Q: What does HSE06 on r2SCAN geometries give for an In atom (bonded to 5 O; 3.94 Å from the defect) at interstitial H (charge +1; as a hydroxyl; nearest metals Zn at 2.4 Å, Ga at 2.5 Å, In at 2.6 Å, In at 2.9 Å and Ga at 3.0 Å) in amorphous In-Ga-Zn oxide (In:Ga:Zn = 3:2:1) (remark: such values missed their lab check, which had only other elements; a learned potential made the glass)?
A: The ¹¹⁵In C_Q is 278 MHz.

Q: What does optB88-vdW//rev-vdW-DF2 give for the reaction SiBr2N(CH3)2* → SiBrN(CH3)2* + Br* on Si-terminated TiSi(210) (axes b < c < a) (remark: the same calculation in rev-vdW-DF2 missed its lab check)?
A: The reaction barrier measured from the adsorbed reactant is 0.00 eV.

Q: What does r2SCAN+rVV10 give for the band of the scissor of NH2 bonded to Al (2 modes per cell) at the reacting site before the step N-H* + SiMe3(NMe2) → N-SiMe3* + HNMe2 on AlN(101̄0) fully covered with Al–NH₂ and N–H groups (one adsorbate per top-layer Al or N) (0.9 nm² surface cell)?
A: The ω_harm (intensity-weighted mean) is 1564 1/cm and the ν̃_harm with H replaced by ²H is 1156 1/cm.

Q: What does PBE0-D3(BJ) on r2SCAN+rVV10 geometries give for the reaction Si-C + HF → Si-F + H-C of one molecule with one Si-C bond in hydrogenated a-SiCN containing 21 atom % H (Si₄₆N₃₂C₂₆H₂₈ supercell) (reaction at Si having 2 Si–N and 2 Si–C bonds, cleaving a representative 1.91 Å bond to C that is 4-fold coordinated by Si at 98°, 118° and 137° to the cleaved bond) (remark: the glass is a bond-switching model; this glass's gap and easiest reactions may be those of defects)?
A: The calculated supercell bandgap at the Γ point prior to insertion of the molecule is 3.19 eV, the calculated Γ–Γ gap of the periodic cell at the reactant-complex geometry is 3.04 eV, the calculated Eg (Γ point, TS) is 3.09 eV and the calculated Eg(Γ) of the product cell is 3.35 eV.

Task: estimate the HISS result for a-HfO₂/a-In₃GaZn₂O₈ interface with a nearby oxygen vacancy (interface 1, depth 1.7 Å into a-In₃GaZn₂O₈, CN(Ga) = 1, CN(In) = 2, CN(Zn) = 1) (remark: one site in one model; a metastable level in HSE06; the same calculation in HSE06 missed its lab check).
Answer: thermodynamic charge-state transition energy (+1/0) measured from the valence band top of amorphous In₃GaZn₂O₈ 1.97 eV

Task: estimate the harmonic transition-state theory on rev-vdW-DF2 result for the reaction Si(CH3)3* → Si(CH3)2* + CH3* on Ru(0001) (remark: this method missed its lab check on barriers).
Answer: log10 of the forward rate constant in s⁻¹ at 200 °C 10.9, log10 of the forward rate constant in s⁻¹ at 300 °C 11.2, log10 of the forward rate constant in s⁻¹ at 400 °C 11.4 and lg(k_rev/s⁻¹) at 300 °C, site-normalised, unit coverages 5.9

Task: estimate the HSE06-D3(BJ)//r2SCAN+rVV10 result for the reaction O-H* + HfCl4 → O-HfCl3* + HCl at a full inhibitor layer of butanethiol (bound by BuSH + OH* → C4H9S* + H2O; 5.2 per nm²) on a-InGaZnO₄ (6.9 OH/nm²) (surface cell area 1.16 nm²) (remark: not checked against measurements; a higher saddle may lie on the way; from a constrained structure, not a true saddle; one patch of a glass that a learned potential made; the slab has a lower form; the true top may be higher).
Answer: ETS relative to the separated reactants 0.49 eV, ΔE‡ (from the adsorbed state) 1.07 eV and shift of the transition-state energy by the inhibitor, inhibited less uninhibited surface, each at its best site 2.38 eV

Q: What does r2SCAN give for Li replacing Ga in monoclinic Ga₂O₃ (Wyckoff position 4i, 4-fold coordinated by O, average bond length 1.85 Å)?
A: The Bader charge of the Li atom in charge state -2 is 0.89 e.

Q: What does r2SCAN+rVV10 give for a vacancy of Se in free-standing monolayer PdSe2 (pentagonal) (remark: such values missed their lab check)?
A: The (-/2-) charge transition level above the VBM is 2.11 eV, the (-/2-) charge transition level below the CBM is -0.50 eV and the (-1/-2) charge transition level relative to the vacuum level is -3.51 eV.

Q: What does rev-vdW-DF2 give for GeCl₄ on clean Co(0001) (coverage 1.19 per nm², reacted: split into Ge (on Co) and 4 × Cl (on Co), 4 Ge-Cl bonds opened)?
A: The shortest bond length between an Ge atom of the adsorbate and an Co atom of the surface is 2.30 Å.

Q: What does PBEsol give for the Y vacancy on Al/Y-terminated C15 Al2Y(110) (non-reconstructed surface, lowest-γ termination) (remark: not checked against measurements; this ideal face wouldn't be stable in equilibrium)?
A: The E_f,eff (300 °C, stoichiometric bulk reference) is 0.52 eV.

Task: estimate the r2SCAN+rVV10 on rev-vdW-DF2 geometries result for an ordered monolayer of the thiol C4H10S (R-SH → RS* + ½ H2, R = butyl) on unmodified TiN (100) surface (packing density 3.2 molecules/nm², 2 per supercell) (remark: not checked against measurements).
Answer: average reaction energy per adsorbate (uncoated surface and gas as reference, negative = favourable) -1.62 eV and work function of the bare surface 2.79 eV

Task: estimate the HSE06-D3(BJ)//r2SCAN+rVV10 result for the etch step (*Si)2(*SiBr)SiBr → the surface without it + SiBr2(g) (SiBr2 leaving, with its neighbour's Br; once the site has reacted with 1 Br2) on bare Si(100) with tilted surface dimers in a p(2×2) arrangement (1.18 nm² supercell) (remark: r2SCAN+rVV10 missed its lab check on desorption; for the first to leave a perfect terrace).
Answer: reaction energy to the separated products 5.94 eV and ΔE_des of the gaseous product 2.91 eV

Task: estimate the scalar-relativistic r2SCAN result for a free pair of neutral gallium and selenium atoms (minimum-energy electronic state among those found).
Answer: highest occupied orbital eigenvalue εH at 1.2 Å -4.30 eV, highest occupied orbital eigenvalue εH at 1.3 Å -4.76 eV, highest occupied orbital eigenvalue εH at 1.4 Å -5.16 eV, highest occupied orbital eigenvalue εH at 1.5 Å -5.51 eV, highest occupied orbital eigenvalue εH at 1.6 Å -5.80 eV and highest occupied orbital eigenvalue εH at 1.8 Å -6.25 eV

Task: estimate the HSE06 result for one Ti adatom on the Se-terminated face of free-standing Janus WSSe monolayer (2H phase) (remark: the same atoms are lower as another defect; not checked against measurements).
Answer: formation enthalpy of the neutral defect relative to hcp Ti 3.18 eV

Q: What does LDA give for calcium- and tin-codoped wurtzite GaN, with 16.7% and 16.7% of cation sites occupied, respectively (cell and ions relaxed to zero stress, single Ga₃₂Ca₈Sn₈N₄₈ SQS cell) (remark: not checked against measurements)?
A: The a-axis lattice parameter is 3.301 Å and the unit-cell parameter c is 5.309 Å.

Q: What does r2SCAN give for interstitial Ir in monoclinic HfO2 (P21/c) (net spin 1 μB at charge 0 and 0 μB at charge -1, in a metastable form at charge 0) (remark: one charge is never the lowest (negative U); the host also self-traps holes; such energies were too low in their lab check)?
A: The vertical emission energy for radiative capture of a hole by the defect in charge state -1 is 1.59 eV and the vertical excitation energy from the VBM to the defect level, initial charge state 0 is 3.63 eV.

Task: estimate the scalar-relativistic r2SCAN result for an isolated pair of neutral Be and Pd atoms (lowest electronic state found, head-on collision, by centre-of-mass energy) (remark: not checked against measurements).
Answer: distance of closest approach r0 at E = 1 eV 1.394 Å, distance of closest approach r0 at E = 3 eV 1.320 Å, distance of closest approach r0 at E = 10 eV 1.171 Å, distance of closest approach r0 at E = 30 eV 0.987 Å, distance of closest approach r0 at E = 100 eV 0.762 Å and distance of closest approach r0 at E = 300 eV 0.549 Å

Task: estimate the r2SCAN on HSE06 geometries result for Al on Si's site in α-quartz SiO2 (P3221) (charge +1, spin 1, about C2 symmetry, nucleus: O with 2 Si at 1.59 to 1.63 Å, 2.54 Å from the atom with the most spin, mean of 2 alike) (remark: HSE06, which gave the structure, may spread the hole too far; in a test radical the isotropic part was over 25% off the all-electron value).
Answer: a_iso(¹⁷O) -6.62 MHz and ¹⁷O axial hyperfine parameter b with A∥ = a + 2b -7.34 MHz

Task: estimate the HSE06 + Boltzmann transport with a constant mean free path result for La₄CoCd (F4̄3m) (geometry optimized at the r²SCAN level) (remark: not checked against measurements).
Answer: transverse orbital magnetoresistance ratio averaged over three axes for field times mean free path of 100 T nm 3.2 %, transverse orbital magnetoresistance ratio averaged over three axes for field times mean free path of 1000 T nm 93 %, longitudinal orbital magnetoresistance Δρ/ρ at Bℓ = 100 T nm, averaged over three axes 0.79 % and longitudinal orbital magnetoresistance Δρ/ρ at Bℓ = 1000 T nm, averaged over three axes 9.9 %

Task: estimate the rev-vdW-DF2 result for the decomposition of chemisorbed or physisorbed HCO to surface-bound CH and O on Ni/Si-terminated NiSi(111) (remark: this method missed its lab check).
Answer: reaction barrier measured from the adsorbed reactant 0.55 eV

Task: estimate the LAK on r2SCAN geometries result for InGaZnO₄ (R3m) containing 1.4×10²¹ cm⁻³ of Si_In defects (11.1% of In sites) (Ga/Zn layer-ordered crystal, periodic neutral dopants, pristine r2SCAN cell, no SOC) (remark: the same calculation in HSE06 missed its lab check).
Answer: c-axis optical effective mass of the undoped host at the same electron density in the rigid-band approximation 0.518 m0 and optical effective mass normal to c of the undoped host at the same electron density in the rigid-band approximation 0.444 m0

Q: What does ωB97X-D3(BJ) give for the transition state of the gas-phase ligand exchange Cu(dmap)2 + AlH3 → CuH(dmap) + AlH2(dmap) (doublet path; dmap: 1-dimethylamino-2-propoxide)?
A: The length of the breaking Cu–N bond is 2.10 Å, the Mayer bond order of the scissile copper–nitrogen bond is 0.57, the length of the breaking Al–H bond is 1.71 Å, the Mayer bond order of the scissile aluminum–hydrogen bond is 0.57, the r(Cu–H) for the bond being formed is 1.75 Å and the BO_Mayer(Cu–H) of the forming bond is 0.44.

Task: estimate the PBEsol ΔSCF on r2SCAN+rVV10 geometries result for a surface O atom (bonded to H and Ti, and to In of the adsorbate; donating an H bond to O; level with the adsorbate-free surface's top heavy atom) beside the adsorbed product of the step O-H* + InMe3 → O-InMe2* + CH4 on hydroxylated (001) face of anatase-phase TiO₂ bearing 4.7 terminal OH groups per square nanometer (adsorption density 0.78 nm⁻²) (remark: its lab check passed, but had no case like this; the real surface's full reconstruction is left out; the product may have lower forms).
Answer: oxygen 1s ionisation energy referred to the adsorbate-free surface's vacuum level after calibration against a single measured line 536.62 eV and O 1s chemical shift referenced to the substrate's own O 1s line 0.94 eV

Q: What does PBEsol on rescaled r2SCAN geometries give for a suspended (110)-oriented film, 1.78 nm in thickness, of Mo (Im3̄m) (8-atomic-layer film with current flowing along [001] at 300 K) (remark: not checked against measurements)?
A: The ballistic conductance normalised to width is 32.2 G₀/nm, the ballistic electrical conductance divided by cross-section area is 1.41 ×10¹⁵ S/m², the ballistic conductance per area normalized to the bulk value is 1.07 and the conductivity normalised by its bulk value at the same constant τ is 0.928.

Q: What does HSE06 on r2SCAN geometries give for β-Ga2O3 (C2/m) with Cl on 5.56% of the O sites (3.2×10²¹ cm⁻³) (periodic array of neutral dopants, site beside 3 Ga (1 of them tetrahedral), at the undoped r2SCAN lattice, no spin-orbit coupling) (remark: not checked against measurements)?
A: The folding-corrected band slope dE/dk at the Fermi surface relative to the undoped band's is 0.98, the band-unfolding weight on the Fermi surface is 86 %, the Cl contribution to the band at the Fermi level is 2.6 % and the replaced-atom character of the undoped band at the Fermi surface is 3.2 %.

Q: What does binary-encounter-Bethe (BEB) theory on Hartree-Fock orbitals with an ωB97M-V threshold give for gaseous Au(N2) (name: (dinitrogen)gold) (remark: not checked against measurements; Hartree-Fock's electronic state may differ from DFT's)?
A: The Maxwell-averaged electron ionisation rate coefficient ⟨σv⟩ at Te = 2 eV is 2.9e-16 m³/s, the Maxwell-averaged electron ionisation rate coefficient ⟨σv⟩ at Te = 3 eV is 2.1e-15 m³/s, the Maxwell-averaged electron ionisation rate coefficient ⟨σv⟩ at Te = 5 eV is 1.2e-14 m³/s and the Maxwell-averaged electron ionisation rate coefficient ⟨σv⟩ at Te = 10 eV is 6.1e-14 m³/s.

Task: estimate the r2SCAN result for the Σ13 (111) twist grain boundary in fcc Al (remark: not checked against measurements).
Answer: separation energy 1.52 J/m²

Task: estimate the LAK on r2SCAN geometries result for an O atom (neighbours In at 2.02 Å (which has 5 O), In at 2.19 Å (6 O), In at 2.20 Å (7 O); 2.93 Å from the defect) at an O vacancy (charge +2; the missing O was bonded to 1 In and 3 Zn; nearest metals Zn at 1.8 Å, Zn at 2.4 Å, Zn at 2.5 Å, Zn at 2.9 Å and In at 3.2 Å) in amorphous 5:1:6 indium-gallium-zinc oxide (remark: such values missed their lab check; a learned potential made the glass).
Answer: ¹⁷O quadrupole coupling C_Q (eQV_zz/h) 5.29 MHz and quadrupole asymmetry parameter η 0.53

Task: estimate the rev-vdW-DF2 result for gaseous In(C15H27P2) (C15H27P2 has SMILES CC(C)(C)c1pc(C(C)(C)C)c(C(C)(C)C)[p-]1) (from the crystal with space group P-1, 2 formula units per primitive cell, an ordered model of a disordered crystal).
Answer: total dipole moment μ_tot 1.33 D and mean In-P bond length 2.870 Å

Q: What does optB86b-vdW give for a bilayer of WSSe (Se-W-S from the bottom) on MoSSe (Se-Mo-S from the bottom) sliding from AbA BcB to AbA CaC stacking (site letters run upward, cations lowercase and anions uppercase, layers constrained to equal in-plane lattice constants) (remark: not checked against measurements)?
A: The unit cell length a is 3.229 Å, the change in the electrostatic potential discontinuity, top-side minus bottom-side vacuum is 115.1 mV and the reversible 2D polarisation P⊥ (half the absolute change in perpendicular dipole moment per unit area) is 0.510 pC/m.

Task: estimate the r2SCAN+rVV10 result for a single Pt adatom on substrate-free graphene with a Stone-Wales defect (where the atom settles on the sheet) (remark: this method missed its lab check).
Answer: vertical distance from the sheet midplane 2.14 Å